Calculated properties

According to rev-vdW-DF2, the surface step SiH3Cl* → SiH3* + Cl* on the Si-terminated (011) facet of MnP-structured RhSi (axis convention b < a < c) at 12.6 Si/nm² precoverage (A = 1.58 nm²) (remark: this method missed its lab check on clean surfaces' barriers; the search may have missed a lower arrangement of the layer) has a forward activation barrier from the adsorbed reactant of 0.46 eV and an ETS − E(gas-phase reactant) of 0.11 eV.
According to HSE06-D3(BJ)//r2SCAN+rVV10 with a CCSD(T) cluster correction, the reaction O-H* + SiMe4 → O-SiMe3* + CH4 (first ligand exchange) on hydroxylated α-cristobalite SiO2(101) (single silanols, 4.9 OH/nm²) (simulation cell of area 1.63 nm²) (remark: not checked against measurements) has an energy change on reactant adsorption (adsorbed minus separated) of -0.47 eV, a reaction energy from separated reactants to separated products of -1.69 eV, a reaction energy from isolated reactants to adsorbed products (before desorption) of -1.89 eV and a desorption energy of the gaseous byproduct of 0.19 eV.
At the r2SCAN level, Ti on Zr's site next to a vacancy of O in monoclinic ZrO2 (P21/c) (charge +2, on the O site with 3 Zr at 2.05 to 2.16 Å) (remark: such values missed their lab check) shows an initial-state shift in O 1s core-electron binding energy (ΔCEBE) from its perfect-crystal value, for a single atom 1.9 Å from the defect center of 0.69 eV, an initial-state shift in O 1s core-electron binding energy (ΔCEBE) from its perfect-crystal value, for a single atom 2.0 Å from the defect center of 0.76 eV, an initial-state shift in O 1s core-electron binding energy (ΔCEBE) from its perfect-crystal value, for a single atom 2.2 Å from the defect center of 0.52 eV, an initial-state shift in O 1s core-electron binding energy (ΔCEBE) from its perfect-crystal value, for a single atom 2.4 Å from the defect center of 0.25 eV, an oxygen 1s initial-state core-level shift (CLS) in binding energy with respect to the pristine crystal, for the one atom with the lower value among 2 inequivalent types 2.9 Å from the center of the defect of 0.51 eV and an initial-state O 1s core-level binding energy shift relative to the pristine crystal for an atom 2.9 Å from the defect center (higher value of 2 inequivalent site types at that distance) of 0.78 eV.
According to r2SCAN on HSE06 geometries, Hf on the Al site next to Ge on the Al site in alpha-aluminum oxide (R-3c) (charge +1, spin 1/2, about C3 symmetry, nucleus: O with 2 Al at 1.83 Å and 1 Hf at 2.06 Å, 2.34 Å from the atom with the most spin, mean of 3 alike) (remark: this charge is never the stable one) has an electric quadrupole interaction constant eQV_zz/h of O-17 of -2.36 MHz and an atomic spin population (Voronoi partitioning) of 0.113 electrons.
According to HSE06 + one-dimensional multiphonon theory, the O vacancy next to Mg on the Hf site in monoclinic hafnia (P21/c) (3-coordinate O site, mean O–Hf bond length 2.08 Å, spin-only moments 0 μB (charge 0) and 1 μB (charge -1), charge 0 in a higher-lying local minimum) (remark: from an extrapolated curve; such values missed their lab check badly, and real capture can be far faster) has a direct MPE electron capture cross section at 300 K (initial charge 0) of 2.3e-15 cm², a direct MPE electron capture cross section at 150 K (initial charge 0) of 3.5e-15 cm², a direct MPE electron capture cross section at 450 K (initial charge 0) of 1.7e-15 cm², a direct multiphonon electron capture coefficient at 300 K for the defect in charge state 0 of 2.2e-08 cm³/s and a local Arrhenius activation energy of the electron-capture cross-section σn at about 300 K, trap charge 0 before capture of -0.02 eV.
At the LAK on r2SCAN geometries level, 4H-SiC (P63mc) doped with 3.8×10²⁰ cm⁻³ Te (0.781% of the C sublattice) (ordered neutral dopant array, h-type site with 4 silicon neighbours, undoped r2SCAN cell, mirror (m) site symmetry, no spin-orbit coupling) (remark: not checked against measurements; another form is close in energy, and other methods may prefer it) shows a ΔEC on doping, lowest sublevel of the split edge of -1.010 eV, an unfolding weight of the lowest-energy CBM sublevel of 7 %, a dopant-induced shift of the second-lowest CBM sublevel of -0.098 eV, a spectral weight of the first excited sublevel of the split conduction band minimum (CBM) of 18 %, an energy shift upon doping of the third-lowest level of the split conduction band minimum of -0.018 eV and a spectral weight of the third-lowest component of the split conduction band edge of 62 %.
At the ωB97M-V/C-PCM//B3LYP-D4 level, hydrolysis of the Si–Ge bond in the SiGe cluster model Si(OH)3-Ge(GeH3)3 by H2O in aqueous solution (associative reaction in pure water with 3 more waters included explicitly, alternative to the lowest route found) (remark: this method missed its lab check; ωB97M-V's barriers for Ge and SiGe are far above those from measured etch rates) shows a Gibbs free energy barrier at 25 °C (largest rise from the reactants or any preceding minimum) of 66.5 kJ mol⁻¹.
According to r2SCAN+rVV10, the etch step (*Ge)2(*GeH)Si(OH) + H2O(g) → (*Ge)2Si(OH)2 + *GeH2 (H2O breaking the Si-Ge dimer bond) on slab of Si0.5Ge0.5(100) with OH and H bonded to the Si and Ge atoms of each dimer, respectively, on alternating sides of the row (cleavage of the 2.46 Å bond of the Si initially coordinated by O at 1.66 Å and Ge at 2.39, 2.39 and 2.46 Å, cell area 1.22 nm²) (remark: not checked against measurements; one random arrangement of the alloy) has an energy change on adsorption of the intact reactant (negative if bound) of -0.61 eV, an E_rxn (product minus isolated reactants) of -0.98 eV and an energy of reaction from isolated reactants to product at the most favorable site sampled of -1.07 eV.
According to r2SCAN, interstitial Li next to Fe on the Ga site in gallium nitride (charge 0, Cs symmetry, local vibrational mode: the 6th highest of 6, in a phonon gap) (remark: its lab check passed, but had no case like this) has an isotope shift Δω of the harmonic mode frequency for the ⁶Li defect relative to the ⁷Li defect of 28.1 1/cm.
At the DD-r2SCAN level, a vacancy of Se next to a vacancy of Se in zinc-blende ZnSe (F-43m) (in its lowest form at each charge) (remark: not checked against measurements) shows a defect relaxation volume for q = 0 of -22.4 Å3, a lower bound over defect orientations of the formation energy change per unit tensile biaxial strain in the (001) plane, defect charge 0 of 61 meV/%, a largest (most positive or least negative) strain derivative of the formation energy among defect orientations, (001) biaxial tension, q = 0 of 109 meV/%, a strain sensitivity of the defect formation energy under [110] uniaxial tensile stress, signed minimum over orientations (q = 0) of 18 meV/% and a strain derivative of the defect formation energy for uniaxial stress along [110] (tensile strain positive), charge state 0, maximum over defect orientations of 81 meV/%.
According to r2SCAN, interfacial P at coincident W(001)/TiN(001) (one impurity atom per 0.80 nm², near-coincidence match of 8:9 surface cells, in-plane rotation 45°, misfit accommodated by straining TiN -0.2% and -0.2%) (remark: not checked against measurements; an idealized interface, with no sites tried inside the TiN) has a free-surface segregation energy of a solute from a substitutional site in bulk W to the TiN fracture surface (negative if bound) of -1.50 eV.
According to HISS, oxygen interstitial near the heterointerface of an amorphous Al2O3 film on amorphous SiO2 (0.5 Å into the amorphous Al2O3 from interface 2, bonded to 1 O + 1 Si at charge +1, bonded to 1 Al + 1 Si at charge -2, Fermi level at the VBM of amorphous Al2O3, against O2 molecules) (remark: one site in one model; the defect moves or rebonds away from this site; not checked against measurements) has an E_form(q = -1) of 3.87 eV and an E_form(q = -2) of 6.54 eV.
At the r2SCAN on r2SCAN+rVV10 geometries level, a surface N atom (bonded to 2 Al, and to Mo of the adsorbate; 0.2 Å above the adsorbate-free surface's top heavy atom) beside reacted MoF6 (split into F4Mo (on Al and N) and 2 × F (on Al)) on bare AlN(10-10) (coverage 1.08 per nm²) (remark: other products may be lower; less sure, as electrons probably drifted into a level that the hole pulls down) shows an atoms-in-molecules (AIM) charge on N with the core vacancy present and its charge counted of -1.21 e.
At the r2SCAN+rVV10 on rescaled rev-vdW-DF2 geometries level, O out-diffusion at Si-terminated IrSi(011) (lattice parameters b < a < c, adsorbed O at 10.2 atoms/nm² (8 per cell), the weakest-bound one taken from its lowest-energy site up to 2.15 Å deep to its lowest-energy surface site, others left on the surface) (remark: not checked against measurements; the layer reconstructs the surface, and other reconstructions may be lower; a whole plane shifted sideways, so it may depend on the slab's size; the highest saddle may be that of a move along the surface; the saddle leads to a state with a displaced host atom) shows an overall activation barrier Ea (not ZPE-corrected) of 1.78 eV.
According to PBEsol on HSE06 geometries, Si on the P site in gallium phosphide (charge 0, spin 1/2, about Cs symmetry, nucleus: P with 4 Ga at 2.34 to 2.37 Å, 3.91 Å from the atom with the most spin) (remark: probably depends on the cell's size; sensitive to the k-mesh; the isotropic part lacks core polarization; in a test radical the isotropic part was over 25% off the all-electron value) has a ³¹P Fermi contact hyperfine constant of 6.09 MHz and an axial hyperfine parameter b of phosphorus-31 (with A∥ = a + 2b) of 9.12 MHz.
According to RPBE//r2SCAN+rVV10, the reaction O(surface) + Br2(g) → 2 Br(surface) + 1/2 O2(g) on initially bare bixbyite-type Y2O3(111) after O → 2 Br exchange at 3.1 O sites per nm² (cell area 1.94 nm²) (remark: not checked against measurements; a rebuilt layer, which a real surface needn't reach) has a mean energy of reaction for building up this coverage from zero of -0.69 eV.
At the ωB97M-V/C-PCM//B3LYP-D4 level, OH⁻-induced rupture of the Si–H bond of SiH2(OH)-H in aqueous media (3 added explicit waters, c(etchant) = 1 mol/L, associative path instead of the lowest path located) (remark: this method missed its lab check) shows a Gibbs free energy barrier at 25 °C (largest rise from the reactants or any preceding minimum) of 61.4 kJ mol⁻¹.
According to LAK ΔSCF on r2SCAN geometries, a Ga atom (neighbours O at 1.87, 1.87 and 1.91 Å; H at 1.62 Å; nearest metal Ga at 2.98 Å; 1.62 Å from the defect) at an O vacancy holding one H (charge -1; as H on metal; the missing O was bonded to 3 Ga; nearest metals Ga at 1.8 Å, Ga at 1.8 Å, Ga at 2.6 Å, Ga at 3.4 Å and Ga at 3.5 Å) in amorphous In-Ga oxide (In:Ga = 1:5) (remark: not checked against measurements; a learned potential made the glass; metals trap two of the electrons, and in HSE06 such forms are almost never as stable as charge +1; includes a lasting rearrangement of the glass; without the cell's charged background, about 0.2 eV higher per unit of positive charge) has a ΔBE(Ga 2p) relative to the Ga mean in the defect-free film of 0.56 eV.
At the DD-PBE0 on HSE06 geometries level, Mn on the La site in hexagonal lanthana (P-3m1) (charge -1, spin 5/2, about C3v symmetry, nucleus: La with 7 O at 2.37 to 2.82 Å, 3.91 Å from the atom with the most spin, mean of 6 alike) (remark: hardly checked against measurements for such a metal; the isotropic part lacks core polarization) shows an A_iso(¹³⁹La) of 0.41 MHz and a lanthanum-139 axial hyperfine parameter b (with A∥ = a + 2b) of 0.14 MHz.
At the HSE06 level, Y on the Hf site next to N on the O site in HZO (Pc) (polar orthorhombic phase, Hf and Zr in alternate (001) planes, charge +3, spin 1/2, on the O site with 2 Hf and 1 Zr at a mean 2.11 Å, about C1 symmetry, nucleus: O with 1 N at 1.33 Å, 2 Zr at 2.24 to 2.27 Å and 1 Hf at 2.70 Å, 1.33 Å from the atom with the most spin) shows an isotropic part of the ¹⁷O hyperfine tensor of -22.9 MHz, a ¹⁷O dipolar hyperfine coupling T (A∥ = a_iso + 2T) of -38.6 MHz, an electric quadrupole interaction constant eQV_zz/h of O-17 of -11.6 MHz, a quadrupolar asymmetry parameter ηQ of 0.55, an atomic spin population (Voronoi partitioning) of 0.209 electrons and a s contribution to the site's PAW-sphere spin magnetisation of 0.004 electrons.
According to PBEsol on rescaled r2SCAN geometries, decohesion between adjacent (0001) planes in scandium (P63/mmc) (bulk interplanar distance at the cut d = 2.59 Å) (remark: not checked against measurements) has a relaxed work of separation W_sep in the 1×1 surface cell (both surfaces combined) of 2.80 J m⁻², a rigid W_sep (both faces together, unrelaxed) of 2.82 J m⁻² and a critical stress σc for rigid cleavage, estimated at the r²SCAN peak-stress opening of 10.9 GPa.
According to r2SCAN on HSE06 geometries, interstitial Co next to Sn on a lattice site in silicon (charge +1, spin 1, about C2v symmetry, nucleus: Si with 4 Si at 2.35 to 2.39 Å and 1 Co at 2.40 Å, 2.4 Å from the atom with the most spin, mean of 2 alike) (remark: the isotropic part lacks core polarization) has a ²⁹Si isotropic hf coupling (Axx + Ayy + Azz)/3 of -10.9 MHz and an anisotropic ²⁹Si hyperfine constant b (A∥ = a + 2b) of 1.88 MHz.
At the HSE06 on r2SCAN geometries level, a Zn atom (bonded to 4 O; 3.64 Å from the defect) at interstitial H (charge -1; as H on metal; nearest metals Zn at 1.6 Å, Zn at 1.6 Å, Zn at 2.8 Å, Zn at 2.9 Å and Zn at 3.2 Å) in a-GaZnO (Ga:Zn = 1:5) (remark: such values missed their lab check; a learned potential made the glass; usually not the lowest form at this charge; includes a lasting rearrangement of the glass) shows a ⁶⁷Zn quadrupolar coupling constant C_Q of 30.4 MHz.
According to rev-vdW-DF2, SiH2N(CH3)2* → N(CH3)2* + SiH2* on the Ni/Si-terminated NiSi(010) surface (b < a < c) has a breaking N-Si bond distance at the TS of 2.41 Å, a ν‡ (magnitude of the imaginary frequency, fixed slab) of 154 1/cm, a q_ads(TS), net Bader charge of -0.49 e and a ΔZPE‡ (forward) of -0.04 eV.